Computed values

Cu3NiSi2Sr2 in P3m1, no. 156; HSE; DOS near EF (about ±0.2 eV): 0.309 states/eV per atom
(010) CY3 surface in Immm, no. 71, d_slab = 5.0 Å; GGA-PBEsol (remark: doubtful); DOS near EF (about ±0.2 eV): 1.049 states/eV per atom
(11-20) AgPtRu2 surface in R3m, no. 160, d_slab = 5.4 Å; BEEF-vdW; DOS near EF (about ±0.2 eV): 1.244 states/eV per atom
1T-chromium ditelluride; r2SCAN+rVV10; DOS near EF (about ±0.2 eV): 0.423 states/eV per atom; avg. Fermi velocity vF: 6.376 10⁵ m/s; spin polarisation in the vicinity of the Fermi level: 31.82 %; largest single-site spin moment (m_max): 3.063 Bohr magnetons